Simulation summary

| Compound | Symmetry | Case | Theory | Remark | Result |
|---|---|---|---|---|---|
| Cs3Rb2I5 | - | (100) film, about 8 Å thick ({211} on the underlying cubic axes), with K for the outermost Cs | r²SCAN | - | ionization energy 5.30 eV |
| CaPd4P2 | P42/mnm | (001) surface, 9.2 Å film | r2SCAN-L | doubtful: it includes the strain energy of another functional's geometry | surface energy 1.18 J/m2 |